First-principles data

Calculations on Mg2Ti3O8 (P4332) with r2SCAN yield a net magnetization of 0.00 μB per atom.